cubic O3Y2 (Ia-3), oxygen–zirconium defect pair (O_i–Zr_Y), charge 0, spin 1/2, on the Y site with 6 O at a mean 2.28 Å, about C1 symmetry, nucleus: Y with 7 O at 2.24 to 2.48 Å, 2.3 Å from the atom with the most spin
functional: HSE
remark: this charge is never the stable one; the isotropic part lacks core polarization
isotropic ⁸⁹Y hyperfine coupling a: 7.80 MHz
axial ⁸⁹Y hyperfine coupling b (A∥ = a + 2b): -0.68 MHz

gaseous nPrNH2, name: propylamine
functional: binary-encounter-Bethe (BEB) theory on G0W0 levels//ωB97X-D3(BJ)
remark: this method missed its lab check
peak total electron-impact ionization cross section: 11.7 Å²

MoO2Cl2 on the GaAs(100) 2×2 reconstruction, As-dimer terminated, one H per dimer, coverage 0.78 per nm², intact
functional: r²SCAN+rVV10
remark: not checked against measurements
adsorption energy (negative if bound): -0.81 eV

clean (110)-oriented InAs surface, surface As atom (bonded to 3 In, and to W of the adsorbate; 0.4 Å below the adsorbate-free surface's top heavy atom) beside the adsorbed product of the step WF6 → WF5* + F*, coverage 0.64 per nm²
functional: PBEsol ΔSCF on r²SCAN+rVV10 geometries
remark: its lab check passed, but had no case like this; the product may have lower forms; less sure, as electrons probably drifted into a level that the hole pulls down
core-level As 3d5/2 binding-energy shift (relative to the substrate's own line): 0.22 eV

an O dangling bond (backed by three Hf) with added H near the interface of amorphous HfO2 on monolayer MoS2, 1.5 Å into the amorphous HfO2 from interface 2
functional: r²SCAN+rVV10
remark: one site in one model; a lower structure may be missing; not checked against measurements
passivation reaction energy (negative if exothermic) exchanging atoms with H2 molecules (Fermi level at mid-gap of monolayer MoS2): -1.73 eV

amorphous-phase GeS2, one CO molecule, at one cell's lowest site, centred 3.3 Å from the nearest atom of the undisturbed glass, closest contact C to S 3.17 Å, at rest
functional: r²SCAN+rVV10
remark: a learned potential made the glass
Bader charge of the molecule: -0.03 e
bond length in the molecule: 1.137 Å
largest displacement of an atom of the glass: 0.09 Å
strain energy of the glass: 0.01 eV

β-Si3N4(0001) with 6.0 NH2 and 6.0 NH per nm², band of the wag of CH2 bonded to two C (mixed with the bend of CH bonded to two C and Ru; C-C stretch of CH bonded to two C and Ru; one mode per cell) at the reacting site after the step N-H* + Ru(EtCp)(dmpd) → N-Ru(EtCp)* + Hdmpd (dmpd = 2,4-dimethylpentadienyl), 1.5 nm² cell
functional: GGA-PBEsol
remark: not checked against measurements; the product may have lower forms
infrared intensity (per cell, field normal to the surface): 5.9 km/mol

the reaction MoH2(EtCp)2* → MoH2(cyclo[C(CHCH3)CHCHCHCH])(EtCp)* + H* on Mo(110) precovered with 9.1 O per nm², 1.75 nm² cell
functional: harmonic transition-state theory on rev-vdW-DF2
remark: this method missed its lab check on clean surfaces' barriers; may be too fast, as any rise to the separated fragments isn't counted
log10 of the reaction probability per collision from the gas (300 °C, if the layer doesn't block it): 0.0